DFT results

the Bethe-Salpeter equation for an X-ray absorption spectrum (on r2SCAN's bands) predicts that CaAg2C2O6 (space group #2) has a BSE-calculated cross-section σ at the first peak of the carbon K-edge NEXAFS spectrum of 8.50 Mb. the Bethe-Salpeter equation for an X-ray absorption spectrum (on r2SCAN's bands) predicts that PtK2C2 (space group #164) has a BSE-calculated cross-section σ at the first peak of the carbon K-edge NEXAFS spectrum of 2.90 Mb. the Bethe-Salpeter equation for an X-ray absorption spectrum (on r2SCAN's bands) predicts that Ho2CF2 (space group #164) has a BSE-calculated cross-section σ at the first peak of the carbon K-edge NEXAFS spectrum of 2.30 Mb. the Bethe-Salpeter equation for an X-ray absorption spectrum (on r2SCAN's bands) gives CaCN2 (space group #166) a BSE-calculated cross-section σ at the first peak of the carbon K-edge NEXAFS spectrum of 13.9 Mb. the Bethe-Salpeter equation for an X-ray absorption spectrum (on r2SCAN's bands) gives Pr2CF2 (space group #164) a BSE-calculated cross-section σ at the first peak of the carbon K-edge NEXAFS spectrum of 2.60 Mb. the Bethe-Salpeter equation for an X-ray absorption spectrum (on r2SCAN's bands) predicts that Y2O2CN2 (space group #164) has a BSE-calculated cross-section σ at the first peak of the carbon K-edge NEXAFS spectrum of 14.2 Mb. the Bethe-Salpeter equation for an X-ray absorption spectrum (on r2SCAN's bands) gives LiBC (space group P63/mmc) a BSE-calculated cross-section σ at the first peak of the carbon K-edge NEXAFS spectrum of 1.50 Mb. the Bethe-Salpeter equation for an X-ray absorption spectrum (on r2SCAN's bands) predicts that Ho2O2(CN2) (space group P-3m1) has a BSE-calculated cross-section σ at the first peak of the carbon K-edge NEXAFS spectrum of 14.3 Mb. the Bethe-Salpeter equation for an X-ray absorption spectrum (on r2SCAN's bands) gives Ca2(CN2)F2 (space group P-3m1) a BSE-calculated cross-section σ at the first peak of the carbon K-edge NEXAFS spectrum of 14 Mb. the Bethe-Salpeter equation for an X-ray absorption spectrum (on r2SCAN's bands) gives Sr2OCN2 (space group #72) a BSE-calculated cross-section σ at the first peak of the carbon K-edge NEXAFS spectrum of 12.5 Mb. the Bethe-Salpeter equation for an X-ray absorption spectrum (on r2SCAN's bands) gives Tb2CF2 (space group #164) a BSE-calculated cross-section σ at the first peak of the carbon K-edge NEXAFS spectrum of 2.40 Mb. the Bethe-Salpeter equation for an X-ray absorption spectrum (on r2SCAN's bands) predicts that LiC2O2 (space group C2/m) has a BSE-calculated cross-section σ at the first peak of the carbon K-edge NEXAFS spectrum of 5.70 Mb.